crystal & space group & case & functional & result \\
\hline
NiCo$_{2}$Si$_{6}$ & P$\bar{3}$m1, no. 164 & (10$\bar{1}$0) slab, 6.5 Å film & GGA-PBEsol & mean density of states in a window of roughly ±0.2 eV centred on E$_{F}$ 0.497 states/eV per atom \\
AlGa$_{3}$InP$_{2}$As$_{3}$ & Cm, no. 8 & - & r²SCAN & average distance from In to its 4 nearest neighbors 2.571 Å; average distance from Ga to its 4 nearest neighbors 2.428 Å \\
CuAgS & Cmcm, no. 63 & (010) slab, 6.7 Å film & r²SCAN & ⟨d$_{NN}$⟩ 2.247 Å; slab thickness d between the centres of the outermost atoms 5.980 Å; minimum nearest-neighbour distance 2.117 Å \\
α-As$_{2}$Te$_{3}$ & C2/m, no. 12 & 2D slab, 1 layer & PBE+D3(BJ) & CBM effective mass 0.11 m0 \\